crystal  space group  case  theory  remark  result
Pt (platinum)  Fm3̄m  free-standing 0.64 nm diameter [110] nanowire, 6 atoms per unit cell, T = 300 K, transport along the wire axis  r2SCAN on rescaled PBEsol geometries  not checked against measurements  ballistic conductance Gb with EF shifted by -0.2 eV 6.51 G₀; ballistic conductance Gb with EF shifted by -0.1 eV 5.67 G₀; ballistic conductance Gb with EF shifted by +0.1 eV 5.21 G₀; ballistic conductance Gb with EF shifted by +0.2 eV 5.89 G₀
gas-phase protolysis Co(acac)2 + HCOOH → Co(HCOO)(acac) + Hacac  -  Hacac: acetylacetone (enol), acac: acetylacetonate  transition-state theory with Eckart tunneling on ωB97M-V//ωB97X-D3(BJ)  this method missed its lab check on rates; overstated, as the saddle lies below the reactants  log10 of the per-collision reaction probability at 100 °C in the high-pressure limit -4.3; log10 of the per-collision reaction probability at 200 °C in the high-pressure limit -4.3; log10 of the per-collision reaction probability at 300 °C in the high-pressure limit -4.5; log10 of the per-collision reaction probability at 400 °C in the high-pressure limit -4.6
a-InGaZnO₄ at a low density of 5.53 g/cm³  -  O atom (bonded to 2 Ga and 1 Zn at 1.82 to 1.97 Å), quenched structure 7, no defects  r2SCAN with semicore states  such values missed their lab check; a learned potential made the glass  oxygen-17 quadrupolar coupling C_Q 5.88 MHz
[Si(C₆H₅O₂)(OH)₃] (solvent: water)  -  tetrahedral, singlet, ligand bound by 1 phenolic O, protonated at phenolic O; ligand, in any protonation state: catecholate  ωB97M-V/SMD//B3LYP-D4 with 12 explicit outer waters  -  total charge on the outer waters from IAO population analysis 0.12 e
fluorine incorporated in place of oxygen in an amorphous Ga-Zn-O network (Ga-to-Zn ratio of 1 to 5)  -  mean across sites, EF at CBM, reservoirs ½F₂ and ½O₂  HISS  a learned potential made the glass; not checked against measurements; some of its traps are shallow in r2SCAN, and may ionise in a larger cell  E_form, charge state -1 0.06 eV
adsorbed Ir(C₂H₄) on Ir(111) with preadsorbed Zn at 9.7 atoms/nm²  -  slab cell with a surface area of 1.03 nm²  rev-vdW-DF2  this method missed its lab check on clean surfaces  formation energy, ΔE_form, using solid Ir, CH₄ gas and H₂ gas as references 1.25 eV; change in E_ads with respect to the pristine surface (positive = less strongly bound) -0.87 eV
fourth transition state in the aqueous cleavage of the Si-N bond of Si(SiH3)(NH2)2-NHSiH3 (a cluster model of silicon-rich nitride) by water  -  3 further explicit waters, in pure water, associative path; at this point: Si-N breaks  B3LYP-D4/C-PCM  -  Si–N(leaving group) distance 2.581 Å; imaginary frequency magnitude 83 cm^-1
the gas-phase reaction TaF5(C2H4) → TaF5 + C2H4  -  -  a collision-limit estimate on ωB97M-V//PBE0-D3(BJ)  not checked against measurements  upper-limit estimate of log10(k∞ / s⁻¹) at T = 200 °C 12.5